DFT results

detailed balance with unit sticking on rev-vdW-DF2 predicts that CH3C(CH2)CH3 adsorbed on Mo(321) (remark: this method missed its lab check on binding energies) has a log10 of the desorption rate constant in s⁻¹ at 200 °C of -0.7, a log10 of the desorption rate constant in s⁻¹ at 300 °C of 2.4 and a log10 of the desorption rate constant in s⁻¹ at 400 °C of 4.5.
detailed balance with unit sticking on optB88-vdW//rev-vdW-DF2 gives Ru(10-11) with adsorbed BH3 (remark: the same calculation in rev-vdW-DF2 missed its lab check on binding energies) a log10 of the desorption rate constant in s⁻¹ at 200 °C of -12.9, a log10 of the desorption rate constant in s⁻¹ at 300 °C of -7.8 and a log10 of the desorption rate constant in s⁻¹ at 400 °C of -4.2.
detailed balance with unit sticking on optB88-vdW//rev-vdW-DF2 predicts that SiCl3I adsorbed on Si-terminated tetragonal MoSi2(112) (remark: the same calculation in rev-vdW-DF2 missed its lab check on binding energies) has a log10 of the desorption rate constant in s⁻¹ at 200 °C of 10.6, a log10 of the desorption rate constant in s⁻¹ at 300 °C of 11.6 and a log10 of the desorption rate constant in s⁻¹ at 400 °C of 12.2.